Task: estimate the HSE result for a sheet of CdBr₂ (two layers, parallel, Br over Cd).
Answer: computed minimum direct band gap 4.263 eV

Q: What does GGA-PBEsol give for LiAl3 in I4/mmm?
A: The formation energy from the elements is -0.08 eV atom⁻¹.

Q: What does r²SCAN give for LaThAg₄ in P6/mmm (1 + 1 superlattice)?
A: The computed band gap E_g is 0.00 eV.

Q: What does SCAN give for Th₂SiGeTe₂ in P4/nmm (2 + 2 superlattice) (remark: doubtful: it includes the strain energy of another functional's geometry)?
A: The formation energy from the elements is -1.01 eV atom⁻¹.

Q: What does GGA-PBEsol give for AlGaN2 in P3m1 (3 + 3 superlattice)?
A: The static ε_r is 9.5.

Q: What does PET-OMat-S (machine-learned potential) give for SnPbGe₂P₂As₂ in Cm (1 + 1 superlattice)?
A: The average volume per atom is 22.6 Å3/atom.

Task: estimate the rev-vdW-DF2 result for a sheet of CdSiSeTe₂ (two layers, turned 180°, Te over Te).
Answer: unit-cell parameter a 3.817 Å, ⟨d_NN⟩ 2.779 Å, thickness between the outermost atoms 17.82 Å and vertical separation of the two layer centers 10.92 Å

Task: estimate the MACE-MPA-0 (machine-learned potential) result for Mg2TlInH6 in P4/mmm (1 + 1 superlattice).
Answer: bulk modulus B_0 39 GPa

Task: estimate the MACE-MPA-0 (machine-learned potential) result for RbCaYTe₃ in Cmcm.
Answer: average volume per atom 39.6 Å3/atom

Task: estimate the HSE result for a sheet of MoS₂ (two layers, turned 180°, S over a hollow).
Answer: CBM depth below vacuum 4.12 eV

Q: What does GGA-PBEsol give for PtPdGeSi in Pm?
A: The crystal density is 10.85 g/cm³, the ⟨d_NN⟩ is 2.445 Å, the unit-cell parameter a is 5.637 Å, the unit-cell parameter b is 3.579 Å, the lattice parameter c is 6.103 Å and the β angle of the conventional unit cell is 90.13 °.

Task: estimate the rVV10 result for a sheet of Bi₂Te₂S (two layers, parallel, Te over S).
Answer: CBM depth below vacuum 4.68 eV

Task: estimate the GGA-PBEsol result for a sheet of CoTe₂ (two layers, parallel, Te over Te).
Answer: vacuum work function 4.86 eV

Q: What does rev-vdW-DF2 give for a sheet of MoTe2?
A: The computed band gap E_g is 1.13 eV.

Task: estimate the GGA-PBEsol result for TiCoSi in Pnma.
Answer: formation energy from the elements -0.89 eV atom⁻¹

Task: estimate the MS2 result for Ru₂ZnGe in P4/mmm (remark: doubtful: it includes the strain energy of another functional's geometry).
Answer: formation energy from the elements -0.17 eV atom⁻¹